Computed values

[HSE06] zinc-blende GaAs in F-43m, O on As's site next to interstitial H, charge +1, spin 1/2, about Cs symmetry, nucleus: As with 4 Ga at 2.45 to 2.46 Å, 2.45 Å from the atom with the most spin (remark: this charge is never the stable one; the isotropic part lacks core polarization; in a test radical the isotropic part was over 25% off the all-electron value): principal HFCC A(⁷⁵As), smallest in magnitude = 33.2 MHz, ⁷⁵As hyperfine principal component A_2 (ordered by magnitude) = 37.1 MHz, ⁷⁵As principal hyperfine coupling constant of largest magnitude = 77.3 MHz
[HISS] oxygen vacancy (V_O) in amorphous indium gallium zinc oxide with In:Ga:Zn = 1:1:4, 156-atom cell, configuration 4 (remark: a learned potential made the glass; not checked against measurements; corrected for the glass's own relaxation): percolation threshold energy for long-range hopping above the most stable site, charge state +2 = 1.59 eV
[r2SCAN] zirconium replacing Hf at the (-111) twin boundary in monoclinic HfO₂, substituting for Hf 1.0 Å from the boundary plane, charge state 0, 1 solute per 1.32 nm² (remark: not checked against measurements): impurity segregation energy with respect to a substitutional lattice site in bulk HfO₂ (negative if bound) = -0.11 eV
[transition-state theory on PBEsol] a single Ta adatom at a close-packed step of V(110) (remark: the same calculation in r2SCAN+rVV10 missed its lab check on barriers; the adatom is metastable, as it's lower once it enters or rearranges the surface): on-terrace surface-diffusion hopping rate per path at 25 °C = 5.9e+08 s⁻¹, on-terrace surface-diffusion hopping rate per path at 100 °C = 2.8e+09 s⁻¹, on-terrace surface-diffusion hopping rate per path at 250 °C = 1.7e+10 s⁻¹, on-terrace surface-diffusion hopping rate per path at 400 °C = 4.5e+10 s⁻¹
[HSE06 on r²SCAN geometries] amorphous Ga-Zn oxide (Ga:Zn = 1:1), O atom (bonded to 2 Ga and 2 Zn at 1.86 to 2.11 Å), defect-free, quenched sample 3 (remark: such values missed their lab check; a learned potential made the glass): NQCC C_Q for ¹⁷O = 3.00 MHz
[RPBE on r²SCAN geometries] Si₀.₅Ge₀.₅(100)-(2 × 1) with singly H-capped dimer atoms and 6.5 × 10¹⁴ cm⁻² of H replaced by Cl, recoil ejection of SiCl from the surface, 1.22 nm² cell, 0 K, initial velocity along the outward normal given to the whole SiCl unit, which is anchored by 3 Si-Ge bonds and whose Si sits 2.03 Å below the top atom (remark: not checked against measurements): ΔE for removal of neutral SiCl to infinity (all atoms frozen) = 4.58 eV
[RPBE] a single Hf adatom on W(211) (remark: the same calculation in r2SCAN+rVV10 missed its lab check on barriers): minimum activation energy for surface diffusion by hopping = 0.565 eV, hopping diffusion barrier E_hop along the next-easiest direction after the easiest = 2.628 eV, exchange-mechanism migration barrier of the adatom at the surface = 2.119 eV
[r²SCAN with half a core hole] amorphous indium-zinc oxide (5:1 In:Zn), O atom (neighbours Zn at 2.07 Å (which has 5 O), In at 2.08 Å (5 O), In at 2.10 Å (6 O), In at 2.20 Å (6 O)), non-defective cell, melt-quench realization 1, spectrum broadened by 1 eV, photon energies calibrated using the experimental ZnO peak (remark: such values missed their lab check; a learned potential made the glass): X-ray absorption onset E_onset at the O K edge (0.25 Mb criterion) = 531.33 eV, O K-edge XAS centroid (528–548 eV) = 538.92 eV, energy of the 1st of 3 peaks in the oxygen K-edge X-ray absorption spectrum = 533.0 eV, photon energy of O K-edge absorption peak 2 of 3 = 538.8 eV, oxygen K-edge NEXAFS peak position (3rd peak out of 3) = 540.5 eV
[r2SCAN] ordered Sc₀.₁₂₅Al₀.₈₇₅N in #8, substitutional Re impurity at the Al site (Re(Al)), chemically ordered alloy, 2a site, 4 N neighbors, mean bond length 1.91 Å: Bader charge on Re for defect charge state q = +4 = 2.41 e, Bader charge on Re for defect charge state q = +3 = 2.19 e, Bader charge on Re for defect charge state q = +2 = 1.99 e
[DD-PBE0 on r²SCAN geometries] an extra Ir atom in amorphous Al2SiO5, Fermi level at mid-gap (remark: not checked against measurements; a learned potential made the glass): most stable charge state = 1 e
[r2SCAN] amorphous indium-zinc oxide (1:2 In:Zn), Zn atom (bonded to 4 O; 3.38 Å from the defect) at interstitial H (charge -1; as a hydroxyl; nearest metals Zn at 2.3 Å, Zn at 2.5 Å, In at 2.6 Å, In at 2.6 Å and In at 2.8 Å) (remark: such values missed their lab check; a learned potential made the glass; it may ionize in a larger cell; metals trap two of the electrons, and in HSE06 such forms are almost never as stable as charge +1; includes a lasting rearrangement of the glass): ⁶⁷Zn quadrupolar coupling constant C_Q = -8.9 MHz, asymmetry parameter η of the electric field gradient tensor = 0.61
[harmonic transition-state theory on rev-vdW-DF2] reaction HI* + O* → OH* + I* on Mo/Si-terminated tetragonal MoSi₂(110) (remark: this method missed its lab check on barriers): log₁₀(k_1/s⁻¹), forward step, per site with θ = 1 for each adsorbed reactant, T = 200 °C = 12.7, log₁₀(k_1/s⁻¹), forward step, per site with θ = 1 for each adsorbed reactant, T = 300 °C = 12.6, log₁₀(k_1/s⁻¹), forward step, per site with θ = 1 for each adsorbed reactant, T = 400 °C = 12.5, log10(k_rev/s⁻¹) at 300 °C, per site at unit coverages = 7.3
[RPBE on r²SCAN geometries] molybdenum monocarbide (MoC) in #187, Ta diffusion via vacancies, substitutional on the Mo site, paired with V_Mo (remark: not checked against measurements; activation energies built on it missed their lab check): migration barrier within the (001) plane = 2.97 eV, E_m (3D), upper bound = 3.11 eV, energy of the highest solute–vacancy exchange transition state above the lowest-energy solute–vacancy pair = 2.53 eV
[r2SCAN] F in place of Cu at a Σ5 symmetric tilt grain boundary in FCC Cu (boundary plane (310), tilt axis [001]), one F per 0.20 nm² of grain boundary, 0 K tensile test along the boundary normal without Poisson contraction, 40-site bicrystal, smallest width 3.6 Å, boundary separation 12 Å, strain referenced to the pristine bicrystal length, tensile positive: normal stress σ at a strain of 0% = 1.2 GPa, normal stress σ at a strain of 3% = 6.0 GPa, normal stress σ at a strain of 6% = 9.9 GPa, normal stress σ at a strain of 9% = 11.7 GPa, normal stress σ at a strain of 12% = 12.9 GPa
[RPBE//rev-vdW-DF2] Al(C₂H₅)Cl* → Al(C₂H₅)* + Cl*, Al/Cu-terminated θ-CuAl₂(101) (remark: the surface itself rearranges): activation barrier relative to the adsorbed reactant = 0.25 eV
[HSE06 on r²SCAN geometries] amorphous indium-gallium oxide (1:2 In:Ga), In atom (bonded to 5 O; 3.87 Å from the defect) at an O vacancy holding one H (charge -1; as H on metal; the missing O was bonded to 3 Ga; nearest metals Ga at 1.6 Å, In at 2.2 Å, Ga at 2.3 Å, Ga at 2.9 Å and Ga at 3.4 Å) (remark: such values missed their lab check, which had only other elements; a learned potential made the glass; metals trap two of the electrons, and in HSE06 such forms are almost never as stable as charge +1; the sign means little, as η is near 1): ¹¹⁵In NMR quadrupolar coupling parameter C_Q = 327 MHz
[r²SCAN + T-matrix and Boltzmann transport] beta-silicon nitride, Pt interstitial (Ptᵢ), charge state 0, defect concentration 1×10²⁰ cm⁻³, orientational average (remark: this method missed its lab check; may not be converged in the phonon mesh; the change in the bonds probably reaches beyond the atoms calculated; this method makes the pure crystal's conductivity far too high; a defect's relative effect may be much too large): loss of lattice thermal conductivity (LTC) at 300 K = 50 %
[r2SCAN] a-InGaZnO (In:Ga:Zn = 5:1:6), O atom (neighbours Zn at 1.98 Å (which has 5 O), In at 2.01 Å (4 O), In at 2.04 Å (4 O); 3.12 Å from the defect) at an O vacancy holding one H (charge +1; as H on metal; the missing O was bonded to 2 In and 1 Ga; nearest metals Ga at 1.8 Å, In at 2.5 Å, In at 2.5 Å, Zn at 3.2 Å and In at 3.6 Å) (remark: such values missed their lab check; a learned potential made the glass): NQCC C_Q for ¹⁷O = 6.44 MHz, asymmetry parameter η of the electric field gradient tensor = 0.40
[HSE06] wurtzite AlN in P63mc, Li on Al's site next to Sc on Al's site, charge -1, spin 1/2, about Cs symmetry, nucleus: Al with 4 N at 1.88 to 1.91 Å, 2.92 Å from the atom with the most spin (remark: the isotropic part lacks core polarization): aluminum-27 A-tensor principal value closest to zero = 7.02 MHz, aluminum-27 A-tensor principal value ranked second by magnitude = 7.05 MHz, largest-magnitude principal component of A(²⁷Al) = 8.08 MHz
[LDA] Mg-Hf co-doped h-BN-like AlN (16.7% Mg, 16.7% Hf of cation sites), constrained to be planar, epitaxially strained to the (0001) plane of the wurtzite phase at -2% biaxial strain, single Al₃₂Mg₈Hf₈N₄₈ SQS (remark: not checked against measurements): ΔE vs. wurtzite film = 370.0 meV per formula unit
[optB86b-vdW on r²SCAN geometries] ruthenium monosilicide (RuSi) in #221, In interstitial (Inᵢ) (remark: not checked against measurements; it pushes an atom of Si off its site): dissolution energy of In, referenced to bulk In = 7.59 eV
[HSE06] a regular Hf-O bond near the interface of HfO2 on GaN(0001), 1.4 Å into the amorphous HfO2 from interface 1, the Ga face, (0001), of GaN against HfO2, total charge 0, reaction: among the atoms of Hf-O + H2, a step that breaks H-H and forms O-H, Hf-H and Hf-H (remark: one path at one site in one model; not checked against measurements): ΔE = E_final − E_initial = -0.13 eV
[HSE06] C in Fd-3m, Tc on C's site, charge 0, spin 1/2, about D2d symmetry, nucleus: C with 4 C at 1.52 to 1.54 Å, 5.06 Å from the atom with the most spin, mean of 4 alike: carbon-13 contact hyperfine coupling = 1.92 MHz, ¹³C anisotropic hyperfine parameter b (A∥ = a + 2b) = 0.22 MHz, spin-up minus spin-down electron count in the atom's Voronoi cell = 0.001 electrons, N_p↑ − N_p↓ in the atom's PAW sphere = 0.001 electrons
[G0W0@ωB97X-D3(BJ)//ωB97X-D3(BJ)] gaseous WCl5(SH), name: pentachloro(sulfanyl)tungsten (remark: not checked against measurements): IE of occupied level 7, numbered from the top with degenerate levels merged = 14.0 eV, IE of occupied level 8, numbered from the top with degenerate levels merged = 14.4 eV, IE of occupied level 9, numbered from the top with degenerate levels merged = 14.4 eV, IE of occupied level 10, numbered from the top with degenerate levels merged = 14.9 eV, IE of occupied level 11, numbered from the top with degenerate levels merged = 15.3 eV, IE of occupied level 12, numbered from the top with degenerate levels merged = 15.7 eV
[r²SCAN on HSE06 geometries] θ-aluminum oxide in #12, F–H complex (F(O)–Hᵢ), S = 1/2 center of charge -1 and roughly C1 symmetry, on the O site coordinated by 3 Al at 1.83 Å on average (remark: this charge is never the stable one): net unpaired spin on all aluminum atoms combined = 0.57 electrons, net unpaired spin on all fluorine atoms combined = 0.06 electrons, net unpaired spin on all hydrogen atoms combined = 0.03 electrons, net unpaired spin on all oxygen atoms combined = 0.34 electrons
[r²SCAN ΔSCF] amorphous gallium-zinc oxide (5:1 Ga:Zn), nearest metal to an H on metal at an O vacancy holding two H (charge 0) (remark: not checked against measurements; a learned potential made the glass; some sites include a lasting rearrangement of the glass): average Ga 2p chemical shift at 16 gallium sites from the mean gallium binding energy in the defect-free film = -0.11 eV, minimum Ga 2p core-level binding-energy shift over 16 Ga sites (relative to the Ga mean in the defect-free film) = -0.49 eV, Ga 2p BE shift vs. the defect-free film's Ga mean (highest of 16 sites occupied by Ga) = 0.23 eV, 1-standard-deviation spread of the Ga 2p XPS chemical shift over the 16 sites at which that atom is gallium = 0.22 eV, Ga 2p core-level binding energy shift relative to the Ga average in the defect-free film, averaged over the 6 sites bonded to 3 O and 1 H = -0.08 eV, Ga 2p core-level binding energy shift relative to the Ga average in the defect-free film, averaged over the 3 sites bonded to 3 O and 2 H = 0.16 eV
[G0W0@ωB97X-D3(BJ)//ωB97X-D3(BJ)] gaseous PhCHO, name: benzaldehyde: IE of occupied level 7, numbered from the top with degenerate levels merged = 15.2 eV, IE of occupied level 8, numbered from the top with degenerate levels merged = 15.9 eV, IE of occupied level 9, numbered from the top with degenerate levels merged = 16.5 eV, IE of occupied level 10, numbered from the top with degenerate levels merged = 17.7 eV, IE of occupied level 11, numbered from the top with degenerate levels merged = 19.1 eV
[HISS] O vacancy with added 2 F near the interface of amorphous Al2O3 on SnO(001), 2.7 Å from interface 1 on the SnO side (remark: one site in one model; shallow levels aren't counted; its depth differs with its charge): equilibrium defect charge state across the full band gap of SnO = 0.00 e
[RPBE + harmonic transition-state theory on rescaled rev-vdW-DF2 geometries and vibrations] O out-diffusion at the Ni/Si-terminated NiSi(010) surface, b shortest, c longest axis, 1.7 O atoms/nm², from the most stable site 2.15–4.3 Å below the surface to the most stable one up to 2.15 Å below (remark: not checked against measurements; metastable, as a structure with a displaced host atom lies lower; rough, as the saddle is mainly a motion of other atoms; the saddle leads to a state with a displaced host atom): decimal logarithm of the rate constant k in reciprocal seconds at 200 °C = 11.8, decimal logarithm of the rate constant k in reciprocal seconds at 300 °C = 12.0, decimal logarithm of the rate constant k in reciprocal seconds at 400 °C = 12.1
[HSE06] ordered In₀.₂₅Al₀.₇₅As in #215, substitutional La impurity at the In site (La(In)), ordered compound, μ_i set to the pure elements (remark: a hybrid suits this metal reservoir poorly; not checked against measurements): defect formation enthalpy with the Fermi energy at midgap = -0.32 eV, most stable charge state with the Fermi level at midgap = 0.00 e, E_f(q = 0, E_F = E_VBM) = -0.32 eV
[HSE06-D3(BJ)//r²SCAN+rVV10] (10-14) facet of MnCl₂, reaction MnH* + Cl* + H2(g) → MnH2* + HCl(g) at a top Mn atom (originally bonded to 5 Cl), simulation cell with a 1.58 nm² cross-section parallel to the surface (remark: not checked against measurements; a state may be metastable): reaction energy ΔE for taking up the ligand = 1.99 eV
[CCSD(T)//ωB97X-D3(BJ)] gas-phase ion-pair formation e⁻ + SnCl(NMe2) → SnCl⁻ + NMe2⁺ (rearranged) + e⁻ (remark: not checked against measurements): thermochemical threshold E_th(0 K) = 7.25 eV